Calculated properties

H2PO4⁻-assisted hydrolysis of the Si–O bond in Si(OSiH3)3-OH (SiO2 cluster model) in aqueous solution, microsolvated by 3 extra waters, 1 mol/L etchant, associative route by ωB97M-V/SMD//B3LYP-D4 (remark: this method missed its lab check) => ΔG(TS4) vs. separated reactants (Si–O cleavage, 25 °C) 54.4 kJ mol⁻¹, G_rel of the product complex (25 °C, reference: infinitely separated reactants) 22.0 kJ mol⁻¹
aqueous-phase scission of the silicon–germanium bond in SiF3-Ge(GeH3)3 (a molecular model for SiGe) by the HF2⁻ ion, microsolvated by 3 extra waters, 1 mol/L etchant, associative route by r²SCAN-D4/SMD//B3LYP-D4 (remark: this method missed its lab check; in ωB97M-V/SMD it lies below a neighboring minimum, so is no barrier from that side) => ΔG(TS4) vs. separated reactants (H transfer, 25 °C) -36.8 kJ mol⁻¹
acetic acid-assisted hydrolysis of the Si-N bond of SiF3-N(SiH3)2 (a cluster model of silicon nitride) in aqueous solution, microsolvated by 3 extra waters, 1 mol/L etchant, associative route by LC-ωPBE-D3(BJ)/SMD//B3LYP-D4 (remark: this method missed its lab check) => ΔG(TS4) vs. separated reactants (Si–N cleavage, 25 °C) 12.9 kJ mol⁻¹, G_rel of the product complex (25 °C, reference: infinitely separated reactants) -17.7 kJ mol⁻¹